Simulation summary

reaction SiH<sub>2</sub>Cl<sub>2</sub>* → SiHCl<sub>2</sub>* + H* on Ru/Si-terminated CsCl-type RuSi(110) with 3.1 PF<sub>3</sub> per nm² preadsorbed, 0.97 nm² cell | harmonic transition-state theory on optB88-vdW//rev-vdW-DF2 (remark: the same calculation in rev-vdW-DF2 missed its lab check on clean surfaces' barriers; it may split as it lands) | log10 of the forward rate constant in s⁻¹ (200 °C) 11.2 | log10 of the forward rate constant in s⁻¹ (300 °C) 11.6 | log10 of the forward rate constant in s⁻¹ (400 °C) 11.8